Calculated properties

compound, symmetry, case, method, remark, result
AgFe2LiO6, R32, -, PET-OMat-S (machine-learned potential), without LO-TO splitting, highest optical phonon frequency at Γ 509 1/cm
Ni2Sr3O5, Immm, -1.2% (100) biaxial strain, PBE, doubtful, electronic DOS in a window of about ±0.2 eV centered on the Fermi energy 0.419 states/eV per atom; spin polarization P close to the Fermi level -49.68 %
Ga2In4P3As3, Cm, uniaxial [001] strain of +2%, PBEsol, -, atomic volume 25 A^3/atom
VHf2CN2, Imm2, -, PBEsol, not the ground state; doubtful, computed bandgap energy 0.0 eV